C₂H₂ adsorbate on Mo(111); optB88-vdW//rev-vdW-DF2 (remark: the same calculation in rev-vdW-DF2 missed its lab check on binding energies); harmonic free energy of adsorption at 10 Pa (200 °C) -2.04 eV; harmonic free energy of adsorption at 10 Pa (300 °C) -1.78 eV; harmonic free energy of adsorption at 10 Pa (400 °C) -1.52 eV
CH₃F on Si-terminated C54-TiSi₂(111); r2SCAN+rVV10//rev-vdW-DF2 (remark: the same calculation in rev-vdW-DF2 missed its lab check on binding energies); harmonic free energy of adsorption at 10 Pa (200 °C) 0.76 eV; harmonic free energy of adsorption at 10 Pa (300 °C) 0.94 eV; harmonic free energy of adsorption at 10 Pa (400 °C) 1.12 eV